r2SCAN with independent particles and G0W0's gap, at long wavelengths run on K2CdGe2F12 (P-4), gap: G0W0, wavelength: 193, thickness: 500 finished: long-wavelength refractive index (IPA) = 1.36, static birefringence Δn (IPA) = 0.002
DFT (r2SCAN) run on CeRuN2 (P4/mmm) finished: formation energy per atom = -0.92 eV atom⁻¹
r2SCAN+rVV10 run on CsGaS2-mC16 (remark: without LO-TO splitting) finished: highest phonon wavenumber at q = 0 (without LO–TO splitting) = 393 cm⁻¹
at 0 K, r2SCAN run on lithium nitride LiN3 (I-4m2) finished: largest clamped electro-optic coefficient = 4.25 pm/V, maximum clamped electro-optic figure of merit n³r = 17.2 pm/V, constant-strain n³r normalised by the permittivity along the field for the most favourable direction = 5.01 pm/V
DFT (r2SCAN) run on ScB3O6 (Ibam) finished: ε_inf = 3.41
time-dependent r2SCAN run on aluminum chromium oxide AlCrO3 (R3c) finished: main EELS peak energy (TDDFT) = 25.8 eV
r2SCAN, from the Fermi surface run on NaLaNi3As3O (P4/nmm) finished: average plasma frequency = 3.80 eV
DFT-PBEsol run on Pa2GaSb3 (P-4m2) finished: ρ(300 K) = 39.2 μΩ·cm
r2SCAN+rVV10 with independent particles and HSE06's gap, where absorption reaches 1 per μm run on Sn2P2Se6 (P21/c) (remark: by direct transitions alone, 0.29 eV above the indirect gap) finished: absorption onset (α = 1 μm⁻¹) = 2.00 eV
DFT (r2SCAN) run on CsRbSnO3 (C2/c) finished: volume per atom = 20.8 Å³/atom
DFT (r2SCAN) run on sodium gold arsenide Na3Au3As2 (R-3m) finished: volume per atom = 22.9 Å³/atom
hybrid DFT (HSE06) run on CsTlCl2 (Fm-3m) finished: computed direct gap Eg^dir = 5.21 eV
DFT-PBE run on yttrium scandium rhenium telluride Y3Sc3ReTe2 (P-62m) finished: volume per atom = 25.0 Å³/atom
rev-vdW-DF2 run on lithium zinc fluoride Li2ZnF4 (C2/m) finished: formation energy per atom = -2.77 eV atom⁻¹
DFT-PBEsol run on Li3Sn intermetallic (Fm-3m) finished: magnetic moment per atom = 0.00 Bohr magnetons per atom
DFT-PBE run on ThRuBi intermetallic (F-43m) finished: ρ = 11.41 g cm⁻³, energy relative to competing phases = 74 meV atom⁻¹, E_coh = 5.58 eV atom⁻¹, density of states at the Fermi energy = 2.17 per eV per atom
r2SCAN+rVV10 run on ScSiTe3 (P-31m) finished: formation energy per atom = -0.80 eV atom⁻¹
DFT (r2SCAN) run on rhenium phosphide ReP3 (Pnma) finished: formation energy per atom = -0.41 eV atom⁻¹
r2SCAN+rVV10 run on thallium vanadium oxide Tl3VO4 (Imm2) finished: mh* along the heaviest direction = 1.61 m_e, separation ΔE between the top valence band and the next lower band at the hole band edge = 1.44 eV, minimum CB to CB+1 separation ΔE_min around the CBM = 0.69 eV, minimum VB1–VB2 splitting over states near the VBM = 1.14 eV, energy separation between the CBM and the opposite-spin conduction band edge = 0.00 eV, magnitude of the exchange splitting of the valence band edge = 0.00 eV
r2SCAN+rVV10 run on KGeP (P63mc) finished: electron effective mass for density of states calculations = 1.26 m_e, smallest principal value of the conduction-band effective mass tensor = 0.25 m_e, m*e along the heaviest axis = 0.77 m_e, energy separation to the next conduction band at the CBM = 0.45 eV, hole density-of-states effective mass = 1.22 m_e, mh* along the lightest direction = 0.16 m_e
r2SCAN+rVV10 run on SbTeI (R3m) finished: magnetic moment per atom = 0.00 Bohr magnetons per atom
r2SCAN+rVV10 run on Cs2KAlP2 (Ibam) finished: incompressibility = 20 GPa
a learned potential, at 300 K with vibrations, on a structure that the potential relaxed and DFT didn't run on Li6AuZn intermetallic (Pm-3) finished: MLIP atomic volume at 300 K with phonon contributions = 16.58 Å³/atom
r2SCAN+rVV10 run on Pb2BrCl3 (Pn-3m) finished: ρ = 5.68 g cm⁻³, energy relative to competing phases = 58 meV atom⁻¹, E_coh = 3.25 eV atom⁻¹